Simulation summary

[r2SCAN+U] KSr5Mn6O18 (space group P63/mcm, No. 193): formation energy = -2.39 eV per atom
[r²SCAN] BaCaAl4Si4O16 (space group P-1): formation energy = -3.24 eV per atom
[r²SCAN] Hf3C2As2 (space group P-3m1, No. 164): formation energy = -0.80 eV per atom
[r²SCAN] IrSiS (space group P21/c, No. 14): formation energy = -0.72 eV per atom
[r²SCAN] Zr3NiSi3 (space group Cmcm, No. 63): formation energy = -0.96 eV per atom
[HSE06] ZnBeTe2 (space group I-42d): formation energy = -0.55 eV per atom
[HSE06] AgZn2InSe4 (space group I-42m, No. 121): formation energy = -0.70 eV per atom
[r2SCAN+U] Mg6VO8 (space group Fm-3m, No. 225): formation energy = -2.92 eV per atom
[revTPSS] Au7Hg (space group I4/mmm, No. 139): formation energy = 0.00 eV per atom
[r²SCAN] Sn2GeO6 (space group P321): formation energy = -1.84 eV per atom
[r²SCAN] LaYCo (space group Immm, No. 71): formation energy = -0.01 eV per atom
[optB88-vdW] FeSbSe (space group P21/c): formation energy = -0.27 eV per atom
[r²SCAN] BaCuSb (space group P63/mmc): formation energy = -0.84 eV per atom
[r²SCAN] PbMg2O4 (space group P4122, No. 91): formation energy = -2.11 eV per atom
[r2SCAN+rVV10] Cs2Au (space group P63/mmc): formation energy = -0.14 eV per atom
[r²SCAN] BaIrO3 (space group C2/c, No. 15): formation energy = -1.79 eV per atom
[r²SCAN] GaSbTe (space group Pnma, No. 62): formation energy = -0.17 eV per atom
[r²SCAN] CeHf3O8 (space group P1, No. 1): formation energy = -3.72 eV per atom
[r²SCAN] Pt6Ga5Al (space group P-62m, No. 189): formation energy = -0.75 eV per atom
[r²SCAN] Sc4CuAu3 (space group Im-3m): formation energy = -0.71 eV per atom
[r²SCAN] Na3Mg2SbO6 (space group C2/m, No. 12): formation energy = -2.25 eV per atom
[r2SCAN+rVV10] BeS2O7 (space group P-421m, No. 113): formation energy = -1.63 eV per atom
[HSE06] Bi4Si3O11(O2) (space group C2): formation energy = -1.85 eV per atom
[HSE06] RbKSn2O3 (space group R-3m, No. 166): formation energy = -1.41 eV per atom
[r²SCAN] ScHf2Nb2Hg2B8 (space group P-3m1), no spin: formation energy = -0.77 eV per atom
[r²SCAN] CsLa5Ge2Te4 (space group P-3m1): formation energy = -1.52 eV per atom
[r²SCAN] Ti3Cr2Si3 (space group Cmcm): formation energy = -0.50 eV per atom
[r²SCAN] Ca2Al2O5 (space group Pmna, No. 53): formation energy = -3.13 eV per atom [observed: Ca2Al2O5 (phase not stated): formation enthalpy -707 kcal/mol (298 K)]
[r2SCAN+rVV10] Bi4As3Se (space group Pm, No. 6): formation energy = -0.07 eV per atom
[r2SCAN+rVV10] KHf2Au3Ga3 (space group P-6m2, No. 187): formation energy = -0.48 eV per atom
[r²SCAN] Mn3Al2Si4 (space group C222, No. 21): formation energy = -0.20 eV per atom
[r²SCAN] Ta3Ru12Ga10Ge (space group Amm2, No. 38): formation energy = -0.49 eV per atom